Computed values

formula, symmetry, theory, net magnetic moment [μB/atom]
LiRh, P-6m2, PBE, 0.0
NpHg₂Cd₂, C2/m, r²SCAN, 0.0